First-principles data

* the gas-phase reaction Ga(iPr)3 → GaH(iPr)2 + propene: ωB97M(2)//PBE0-D3(BJ) (remark: not checked against measurements) molar enthalpy of reaction, Δ_rH_m, at 298 K 96.0 kJ mol⁻¹
* bare Ru(0001) surface, C atom (bonded to 3 H and Si; C-Si 1.89 Å) of intact adsorbed SiHMe3, at a coverage of 0.99/nm²: r2SCAN+rVV10 (remark: at best metastable, as a reacted form is lower) minimum C–H bond length 1.09 Å, distance from C to its farthest bonded H neighbor 1.13 Å, z − z(top heavy atom of the adsorbate-free surface) 2.8 Å
* gaseous HfF4(NMe3), name: tetrafluoro(trimethylamine)hafnium: ωB97M-V//ωB97X-D3(BJ) (remark: not checked against measurements; the ion is at best metastable; a dipole-bound anion wouldn't show in this basis) EA_ad -0.44 eV
* gaseous MoCpCl(CO), name: carbonylchloro(cyclopentadienyl)molybdenum: binary-encounter-Bethe (BEB) theory on Hartree-Fock orbitals with an ωB97M-V threshold (remark: not checked against measurements; Hartree-Fock's electronic state may differ from DFT's) total electron-impact ionization cross section at the peak 20.6 Å², incident electron energy at maximum ionization cross section 76 eV
* O/Ge(100), coverage 6.3 O nm⁻², adsorbed on the clean p(2×2) buckled-dimer reconstruction, removal of one surface atom as GeO(g), 1.28 nm² slab cell: RPBE//r2SCAN+rVV10 (remark: not checked against measurements; a rebuilt layer, which a real surface needn't reach; an upper bound) lowest removal energy found among the sites, with any ligands supplied by the surface 1.93 eV
* InGaZnO4 (amorphous, quench rate = 3 K/ps), Ga atom (bonded to 4 O at 1.84 to 1.93 Å) (the higher in coupling of 2 such), quenched sample no. 4, free of defects: r2SCAN with semicore states (remark: such values missed their lab check; a learned potential made the glass) NQCC C_Q for Ga-71 14.6 MHz
* Si3H8* dissociation to SiH3SiHSiH3* and H* on NiSi(010) with mixed Ni/Si termination (indexed with b < a < c): rev-vdW-DF2 (remark: further bonds break past the saddle) Si-H bond length in the transition state (breaking bond) 2.22 Å, magnitude of the imaginary vibrational wavenumber at the saddle point, slab kept rigid 512 1/cm, net Bader charge of the adsorbate at the transition state 0.14 e, ΔE_ZPE‡ for the forward reaction -0.07 eV
* gas-phase reaction HCOOH → COOH + H: RPBE//PBE0-D3(BJ) (remark: not checked against measurements) 298 K enthalpy of reaction 379.9 kJ mol⁻¹
* GaF3(01-12) with an extra GaF3 formula unit, reaction Ga(hfac)2* + F* → GaF(hfac)2(g) at the added Ga atom (originally bonded to 6 F), 2.01 nm² slab cell: ωB97M-V//r2SCAN+rVV10 (remark: not checked against measurements) E_des of the etch product 3.06 eV
* gaseous Se(SiMe3)Cl, name: chloro(trimethylsilyl)selenium: binary-encounter-Bethe (BEB) theory on Hartree-Fock orbitals with an ωB97M-V threshold (remark: not checked against measurements) total electron-impact ionization cross section at 70 eV 18.9 Å², total electron-impact ionization cross section at 100 eV 18.0 Å², total electron-impact ionization cross section at 200 eV 13.8 Å², total electron-impact ionization cross section at 500 eV 7.87 Å², total electron-impact ionization cross section at 1000 eV 4.71 Å²
* methylated amorphous SiO2 with 2.8 Si-CH3/nm² and 1.4 OH/nm² (model of SiOCH), reaction C4H10O3P* + H2O → BuPO3H2 + OH* at a full inhibitor layer of butylphosphonic acid (bound by BuPO3H2 + OH* → PC4H10O3* + H2O; 0.7 per nm²), in-plane cell area 1.45 nm²: rev-vdW-DF2//r2SCAN+rVV10 (remark: r2SCAN+rVV10 missed its lab check on layers' densities and losses; one patch of a glass that a learned potential made; the products lie above the transition state; the saddle covers only an earlier part of the step; the slab may have a lower form) activation energy Ea referenced to the adsorbed state 0.63 eV, transition-state energy relative to the separated reactants 0.09 eV
* aluminum nitride (AlN), V_Al-Y_Al complex, overall spin moment 1 μB when the defect charge is -2, 0 μB when it is -3, metastable arrangement when it is -2: DFT (r2SCAN) (remark: the carrier changes its orbital on the way; from an extrapolated curve; such barriers missed their lab check, and real ones can be far lower) classical activation energy for hole capture at charge -3, from the CC diagram 2.37 eV
* hydroxylated monoclinic HfO2(-111), with 2.3 terminal OH and 2.3 bridging OH per nm², Si atom (in Cl5Si2; bonded to 3 Cl and Si) of the adsorbed product of the step O-H* + Si2Cl6 → O-Si(SiCl3)Cl2* + HCl (SiCl3 = trichlorosilyl), coverage 0.76 per nm²: r2SCAN+rVV10 (remark: the product may have lower forms) minimum Si–Cl bond length 2.05 Å, distance from Si to its farthest bonded Cl neighbor 2.06 Å, silicon–silicon bond length 2.35 Å, z − z(top heavy atom of the adsorbate-free surface) 2.8 Å
* single-layer NbOI2 with the NbOI2 structure, at +2% strain along the metal-oxygen chain axis with the other axis held, uniform polarization reversal at fixed lattice, at the transition state: r2SCAN+rVV10 (remark: not checked against measurements) distance from 6-fold coordinated niobium to the nearest oxygen atom 1.80 Å, longest Nb–O bond length (6-fold coordinated Nb) 2.17 Å, distance from 6-fold coordinated niobium to the nearest iodine atom 2.78 Å, longest Nb–I bond length (6-fold coordinated Nb) 2.89 Å
* Ta (Im-3m), Hf on Ta's site at the coherent twin boundary on (112), after sliding sideways from the ideal structure: DFT (r2SCAN) (remark: not checked against measurements) segregation energy at the site closest to the fault plane (negative = bound) -0.132 eV
* zinc-blende GeSi (F-43m), N on Ge's site, ordered model, neutral, 1 unpaired electron, N relaxed off the site: DFT (r2SCAN) length of each of the 3 shortest N–Si contacts, counting neighbors of N and of its unrelaxed position 1.84 Å, N–Si bond-stretching force constant k (3 closest Si among the neighbours of N and of its original site) 8.1 eV/Å², 4th shortest N···Si contact distance among Si atoms adjacent to N or to its initial position 3.19 Å, N–Si stretching force constant for the 4th nearest Si among the neighbors of N and of its initial site 0.1 eV/Å²
* Br + Te system (two neutral atoms in free space), lowest electronic state found, classical scattering, repulsive part of the potential, vs. center-of-mass energy: scalar-relativistic MP2 (remark: not checked against measurements) elastic momentum-transfer cross section Qm at 100 eV 5.21 Å², elastic momentum-transfer cross section Qm at 300 eV 3.24 Å²
* wurtzite Al0.67Sc0.33N with 18.8% Be on the cation sublattice compensated by V_N on 6.25% of N sites, fully relaxed, single Al23Sc16Be9N45 SQS: DFT (LDA) (remark: the same calculation in r2SCAN+rVV10 missed its lab check) ε∞ (E ⊥ c) 5.42, ion-clamped dielectric constant parallel to c 5.79
* adsorbed Ru monomer on W(110) with a quarter monolayer of Ru alloyed into the top layer: DFT (PBEsol) (remark: the same calculation in r2SCAN+rVV10 missed its lab check on metal adatoms; the added element's arrangement is assumed) energy of adsorption from the free atom (negative for stable adsorption) -7.465 eV
* Al0.83Sc0.17N in the NaCl (B1) structure containing 16.7% yttrium on the metal sites, fully relaxed, single Al32Sc8Y8N48 SQS: HSE06 on r2SCAN+rVV10 geometries (remark: this method missed its lab check) computed band gap (counting any defect levels) 2.29 eV
* H-covered Si(111) with one adatom bound to each topmost Si, etch step (*Si)GeH2Cl + HCl(g) → *SiH + GeH2Cl2(g) (HCl breaking the last Ge-Si back bond), A_cell = 1.15 nm²: HSE06-D3(BJ)//r2SCAN+rVV10 (remark: not checked against measurements) energy of adsorption before reaction (negative = favourable) -0.29 eV, ΔE_rxn with reactants and products at infinite separation 0.04 eV, energy of the adsorbed products relative to the separated reactants -0.29 eV, desorption energy of the gas-phase product 0.33 eV
* gas-phase reaction Zr(NEt2)4 → Zr(NHEt)(NEt2)3 + C2H4: transition-state theory on r2SCAN-D4//PBE0-D3(BJ) (remark: not checked against measurements) log10 k∞ (s⁻¹) at 200 °C -15.2, log10 k∞ (s⁻¹) at 300 °C -10.3, log10 k∞ (s⁻¹) at 400 °C -6.8
* bare C54-TiSi2(001), butanal adsorbed, 1.57 nm² cell: rev-vdW-DF2//r2SCAN+rVV10 (remark: not checked against measurements; the adsorbed molecule has a nearly broken bond; the slab has a lower form) molecular E_ads, negative for exothermic adsorption -2.27 eV
* the gas-phase dissociative ionization e⁻ + InClI2 → InI2 + Cl⁺ + 2 e⁻: CCSD(T)//ωB97X-D3(BJ) (remark: not checked against measurements) 0 K thermochemical limit for the reaction 16.51 eV